{"compound": "gas-phase dissociation AlMe(NHMe) → AlMe + NHMe", "method": "CCSD(T)//ωB97X-D3(BJ)", "remark": "not checked against measurements", "bond dissociation energy D_0 [eV]": 2.65}
{"compound": "clean Si(001)-2×1", "system": "reaction AsH3(g) → AsH2* + H* (dissociative adsorption) at facing atoms of two dimer rows (bare Si and bare Si), 2.36 nm² cell", "method": "r²SCAN+rVV10", "remark": "not checked against measurements", "adsorption energy of the reactant before it reacts (negative values mean binding) [eV]": -1.01}